Computed values

crystal	space group	theory	remark	ΔH_f [eV per atom]
CaNi2In2	#12	hybrid DFT (HSE06)	doubtful: it includes the strain energy of another functional's geometry	-0.27